formula, space group, case, method, remark, result
IrIn2, I4/mcm, "(101) surface, 6.4 Å film", HSE03+SOC, -, density of states within about 0.2 eV of the Fermi energy 0.425 states/eV per atom
trigonal TiVN, P3m1, "(11-20)-oriented surface, slab thickness = 5.8 Å", DFT-PBEsol, -, density of states within about 0.2 eV of the Fermi energy 0.833 states/eV per atom; DOS spin polarization near E_F 7.48 %; highest spin magnetic moment among all atomic sites 0.518 Bohr magnetons
hexagonal Mo3Ru2Ni, P-6m2, -, HISS, -, density of states within about 0.2 eV of the Fermi energy 0.570 states/eV per atom
trigonal Pd2NiSb6, P-31m, -, WC, -, density of states within about 0.2 eV of the Fermi energy 0.413 states/eV per atom
tetragonal Zr8Sn, I4/mmm, "(110)-oriented surface, slab thickness = 20.4 Å", DFT-PBEsol, -, density of states within about 0.2 eV of the Fermi energy 1.356 states/eV per atom
tetragonal RhPt2Ni2Al5, P4/mmm, -, SOGGA, -, density of states within about 0.2 eV of the Fermi energy 0.376 states/eV per atom
SrIr2Si2, -, "(100) slab, ~8 Å thick, indexed on the ordered crystal's axes, outermost Ir replaced by Ru", DFT-HSE06, -, density of states within about 0.2 eV of the Fermi energy 0.356 states/eV per atom
orthorhombic Ti3Ta, Imm2, "(100)-oriented surface, slab thickness = 4.2 Å", DFT-r2SCAN, -, density of states within about 0.2 eV of the Fermi energy 1.216 states/eV per atom
tetragonal Sc2ZrIn, I4/mmm, "(100)-oriented surface, slab thickness = 8.8 Å", DFT-r2SCAN, -, density of states within about 0.2 eV of the Fermi energy 1.682 states/eV per atom
tetragonal BaMgAu2Ga, I-4m2, "(100)-oriented surface, slab thickness = 4.4 Å", DFT-HSE06, doubtful, density of states within about 0.2 eV of the Fermi energy 0.353 states/eV per atom
orthorhombic Y2Ni3, Cmce, -, DFT-r2SCAN, -, density of states within about 0.2 eV of the Fermi energy 0.686 states/eV per atom
Zr2AlC, R-3m, -, DFT-HSE06, -, density of states within about 0.2 eV of the Fermi energy 0.240 states/eV per atom; Fermi-surface average of v_F 6.559 10⁵ m/s
tetragonal La4YSe5, I4/m, "(001)-oriented surface, slab thickness = 9.0 Å", DFT-HSE06, doubtful, density of states within about 0.2 eV of the Fermi energy 0.387 states/eV per atom
monoclinic InBiS2, P21/m, -, r²SCAN+SOC, -, density of states within about 0.2 eV of the Fermi energy 0.172 states/eV per atom
hexagonal Nb4InC2P, P-6m2, "(11-20)-oriented surface, slab thickness = 6.4 Å", DFT-r2SCAN, -, density of states within about 0.2 eV of the Fermi energy 0.588 states/eV per atom
LaZnAl, Pnma, "(110) surface, 7.9 Å film", r²SCAN+SOC, -, density of states within about 0.2 eV of the Fermi energy 0.688 states/eV per atom